First-principles data

r2SCAN+DMFT at 600 K with a fixed double counting gives Mn4Fe2Ga3 (space group P-3m1, no. 164) a relative change in ρ at one-tenth of the assumed scattering rate of 1 %, a paramagnetic PF (DMFT, 600 K) of 0.0 μW/(cm K²) and a paramagnetic DMFT electronic thermal conductivity at 600 K of 7.7 W/m·K.
r2SCAN+DMFT at 600 K with a fixed double counting gives Re3Ni4 (space group I4/mmm) a relative change in ρ at one-tenth of the assumed scattering rate of 87 %.
PBEsol+DMFT at 600 K predicts that CuNi3O6 (space group P-1, no. 2) (double counting: following, bands: pbesol, kelvin: 600) has a relative change in ρ at one-tenth of the assumed scattering rate of 24 %, a paramagnetic PF (DMFT, 600 K) of 7.0 μW/(cm K²) and a paramagnetic DMFT electronic thermal conductivity at 600 K of 3.5 W/m·K.
r2SCAN+DMFT at 600 K with a fixed double counting predicts that Fe5Ga3 (space group I4/mmm, no. 139) has a relative change in ρ at one-tenth of the assumed scattering rate of 8 %, a paramagnetic PF (DMFT, 600 K) of 0.3 μW/(cm K²) and a paramagnetic DMFT electronic thermal conductivity at 600 K of 9.8 W/m·K.
r2SCAN+DMFT at 600 K with J = 1.5 eV and a fixed double counting gives MgCoZn (space group Imma, no. 74) (j: 1.5, double counting: fixed, bands: r2scan, kelvin: 600) a relative change in ρ at one-tenth of the assumed scattering rate of 43 % and a paramagnetic DMFT electronic thermal conductivity at 600 K of 20.5 W/m·K.
r2SCAN+DMFT at 600 K with a fixed double counting predicts that Fe5Pd4 (space group I4/mmm, no. 139) has a relative change in ρ at one-tenth of the assumed scattering rate of 4 %, a paramagnetic PF (DMFT, 600 K) of 0.3 μW/(cm K²) and a paramagnetic DMFT electronic thermal conductivity at 600 K of 13.6 W/m·K.
r2SCAN+DMFT at 600 K with a fixed double counting gives TaMn (space group Pm-3m, no. 221) a relative change in ρ at one-tenth of the assumed scattering rate of 89 %.
r2SCAN+DMFT at 600 K with a fixed double counting gives Co2TiGe (space group Fm-3m, no. 225) a relative change in ρ at one-tenth of the assumed scattering rate of 40 % and a paramagnetic DMFT electronic thermal conductivity at 600 K of 9.0 W/m·K.
r2SCAN+DMFT at 600 K with J = 0.97 eV and a fixed double counting gives Nb2Mn3Co (space group P63/mmc) (j: 0.97, double counting: fixed, bands: r2scan, kelvin: 600) a relative change in ρ at one-tenth of the assumed scattering rate of 8 %, a paramagnetic PF (DMFT, 600 K) of 0.1 μW/(cm K²) and a paramagnetic DMFT electronic thermal conductivity at 600 K of 13.9 W/m·K.
r2SCAN+DMFT at 600 K with a fixed double counting predicts that MnFeB2 (space group Pmc21, no. 26) (double counting: fixed, bands: r2scan, kelvin: 600) has a relative change in ρ at one-tenth of the assumed scattering rate of 14 % and a κe (DMFT, 600 K) of 13.07 W/m·K.
r2SCAN+DMFT at 600 K with a fixed double counting gives gamma′-Co4N a relative change in ρ at one-tenth of the assumed scattering rate of 40 %, a paramagnetic PF (DMFT, 600 K) of 0.7 μW/(cm K²) and a paramagnetic DMFT electronic thermal conductivity at 600 K of 22.8 W/m·K.
r2SCAN+DMFT at 600 K with a fixed double counting predicts that MnFeGe2 (space group P21, no. 4) (double counting: fixed, bands: r2scan, kelvin: 600) has a relative change in ρ at one-tenth of the assumed scattering rate of 2 % and a paramagnetic DMFT electronic thermal conductivity at 600 K of 5.9 W/m·K.
r2SCAN+DMFT at 600 K with a fixed double counting predicts that TiFe7 (space group Im-3m, no. 229) has a relative change in ρ at one-tenth of the assumed scattering rate of 10 %, a paramagnetic PF (DMFT, 600 K) of 0.2 μW/(cm K²) and a paramagnetic DMFT electronic thermal conductivity at 600 K of 17.4 W/m·K.
r2SCAN+DMFT at 600 K predicts that SnIrO4 (space group Cmmm, no. 65) has a relative change in ρ at one-tenth of the assumed scattering rate of 30 % and a paramagnetic DMFT electronic thermal conductivity at 600 K of 0.7 W/m·K.
r2SCAN+DMFT at 600 K with a fixed double counting predicts that G-phase Hf6Co16Ge7 (double counting: fixed, bands: r2scan, kelvin: 600) has a relative change in ρ at one-tenth of the assumed scattering rate of 72 %.
r2SCAN+DMFT at 600 K with a fixed double counting gives ordered Mg1.5Zn0.5Ni (space group Fd-3m, no. 227) a relative change in ρ at one-tenth of the assumed scattering rate of 85 %.